We ran DFT (PBEsol) on the (10-10) surface plane of 2H-Si₀.₅Ge₀.₅ (10.2 Å slab, dangling bonds saturated with H) and found that its distance between the slab's top and bottom atomic planes, not counting H is 7.828 Å and its shortest distance between non-H atoms is 2.390 Å. When the (001) surface plane of elemental silicon in C2/m (11.1 Å slab, dangling bonds saturated with H) is calculated with DFT (PBE), the distance between the slab's top and bottom atomic planes, not counting H is 10.29 Å and the shortest distance between non-H atoms is 2.326 Å.